Calculations on MnFe₅Ni₂ (I4/mmm, #139) with PBEsol+DMFT yield a largest persistent d-electron local moment in the paramagnet of 2.237 μB and a maximum instantaneous local moment of a d shell of 2.865 μB. Calculations on NbCo₄Al₃ (I4/mmm, #139) (-2% biaxial strain in the (001) plane) with PBEsol+DMFT yield a largest persistent d-electron local moment in the paramagnet of 0.300 μB, a maximum instantaneous local moment of a d shell of 1.701 μB and a quasiparticle mass enhancement of 1.589. Calculations on rutile VO2 (P42/mnm) (+1.5% shear strain between [001] and [100]) with PBEsol+DMFT yield a largest persistent d-electron local moment in the paramagnet of 0.653 μB, a maximum instantaneous local moment of a d shell of 1.573 μB and a quasiparticle mass enhancement of 2.026. Calculations on Ta₄Ru (I4/m, #87) with PBEsol+DMFT yield a largest persistent d-electron local moment in the paramagnet of 0.057 μB, a maximum instantaneous local moment of a d shell of 1.510 μB and a quasiparticle mass enhancement of 1.015. Calculations on TiNbV₂N₄ (P4/mmm, #123) (-1% biaxial strain in the (110) plane) with PBEsol+DMFT yield a largest persistent d-electron local moment in the paramagnet of 1.489 μB, a maximum instantaneous local moment of a d shell of 2.186 μB and a quasiparticle mass enhancement of 3.361. With PBEsol+DMFT, we obtain for MoAu₄ (C2/m, #12) (+2% biaxial strain in the (010) plane, other dimensions held) a largest persistent d-electron local moment in the paramagnet of 1.852 μB and a maximum instantaneous local moment of a d shell of 2.555 μB. With PBEsol+DMFT, we obtain for FePtNi₄ (Cmmm, #65) a largest persistent d-electron local moment in the paramagnet of 2.636 μB and a maximum instantaneous local moment of a d shell of 2.837 μB. With PBEsol+DMFT, we obtain for IrCo2NiAl4 (R-3m) a largest persistent d-electron local moment in the paramagnet of 0.362 μB, a maximum instantaneous local moment of a d shell of 1.357 μB and a quasiparticle mass enhancement of 1.529. Calculations on Cr₂TaWN₄ (P3m1, #156) with PBEsol+DMFT yield a largest persistent d-electron local moment in the paramagnet of 0.506 μB, a maximum instantaneous local moment of a d shell of 1.981 μB and a quasiparticle mass enhancement of 1.270. With PBEsol+DMFT, we obtain for Pd₄Ni₄Pt (I4/mmm, #139) a largest persistent d-electron local moment in the paramagnet of 0.569 μB, a maximum instantaneous local moment of a d shell of 1.059 μB and a quasiparticle mass enhancement of 2.188. With PBEsol+DMFT, we obtain for LuNiC2 (P4/nmm) a largest persistent d-electron local moment in the paramagnet of 0.060 μB, a maximum instantaneous local moment of a d shell of 1.041 μB and a quasiparticle mass enhancement of 1.172. Calculations on Fe₆InGe (P4/mmm, #123) with PBEsol+DMFT yield a largest persistent d-electron local moment in the paramagnet of 1.911 μB and a maximum instantaneous local moment of a d shell of 2.372 μB. Calculations on Mn6S3SeTe2 (Cm) (on the lattice of Zn6S3SeTe2) with PBEsol+DMFT (remark: doubtful: the cells may differ in a second way, such as a distortion that only some of them made, so their differences needn't come from the stated change) yield a largest persistent d-electron local moment in the paramagnet of 4.317 μB and a maximum instantaneous local moment of a d shell of 4.376 μB. Calculations on CaNiOS (Cmc2₁, #36) with PBEsol+DMFT yield a largest persistent d-electron local moment in the paramagnet of 0.714 μB, a maximum instantaneous local moment of a d shell of 1.282 μB and a quasiparticle mass enhancement of 2.296. With PBEsol+DMFT, we obtain for RbV₂S₂O (P4/mmm, #123) (on the lattice of CsV2S2O) a largest persistent d-electron local moment in the paramagnet of 2.156 μB and a maximum instantaneous local moment of a d shell of 2.503 μB. With PBEsol+DMFT, we obtain for MnAu₄Mg₃ (I4/mmm, #139) (+0.75% biaxial strain in the (001) plane) a largest persistent d-electron local moment in the paramagnet of 3.687 μB and a maximum instantaneous local moment of a d shell of 3.780 μB. With PBEsol+DMFT, we obtain for MoCr₂AlC₂ (P6₃/mmc, #194) a largest persistent d-electron local moment in the paramagnet of 0.815 μB, a maximum instantaneous local moment of a d shell of 2.106 μB and a quasiparticle mass enhancement of 1.762. With PBEsol+DMFT, we obtain for TiCl2 (Fmm2) (+0.5% biaxial strain in the (010) plane) a largest persistent d-electron local moment in the paramagnet of 0.043 μB and a maximum instantaneous local moment of a d shell of 1.551 μB. With PBEsol+DMFT, we obtain for CuVO3 (Im-3) a largest persistent d-electron local moment in the paramagnet of 0.646 μB, a maximum instantaneous local moment of a d shell of 1.533 μB and a quasiparticle mass enhancement of 3.192. With PBEsol+DMFT, we obtain for ZrTa₂TiO₈ (P2/m, #10) (at 7.5 GPa) a largest persistent d-electron local moment in the paramagnet of 0.812 μB, a maximum instantaneous local moment of a d shell of 1.350 μB and a quasiparticle mass enhancement of 2.092. With PBEsol+DMFT, we obtain for YNiS3 (Pnma) (-2% biaxial strain in the (001) plane) a largest persistent d-electron local moment in the paramagnet of 0.169 μB, a maximum instantaneous local moment of a d shell of 1.097 μB and a quasiparticle mass enhancement of 1.232. With PBEsol+DMFT, we obtain for MoCr2Ge (Ama2) a largest persistent d-electron local moment in the paramagnet of 0.260 μB, a maximum instantaneous local moment of a d shell of 2.013 μB and a quasiparticle mass enhancement of 1.282. With PBEsol+DMFT, we obtain for β-dichromium nitride (-0.8% uniaxial strain along [0001]) a largest persistent d-electron local moment in the paramagnet of 0.485 μB, a maximum instantaneous local moment of a d shell of 2.073 μB and a quasiparticle mass enhancement of 1.569. Calculations on CsRbNiC₂ (P6̄m2, #187) with PBEsol+DMFT yield a largest persistent d-electron local moment in the paramagnet of 0.000 μB and a maximum instantaneous local moment of a d shell of 0.924 μB.